Computed values

## Na₂HgO₂ (space group I4/mmm, #139), -1.5% uniaxial deformation along [100]
B3LYP results
theoretical minimum direct energy gap: 3.384 eV